Cs₂NaScI₆ in Fm3̄m was studied in the Bethe-Salpeter equation (on r²SCAN's bands, from G0W0's gap), where its computed first bright exciton energy (based on the G0W0 gap) equals 3.91 eV.
Within r²SCAN+rVV10, Mg₂Ga₂SeS₄ in P3̄m1 is found to have an atomic volume of 20.6 A^3/atom.
Within DFT-HSE06, Zn(N3)2 in C2 is found to have a magnetization M of 0.00 Bohr magnetons per atom.
Within HSEsol, SrCeO₃ in Pnma is found to have a computed VBM–CBM gap of 4.33 eV.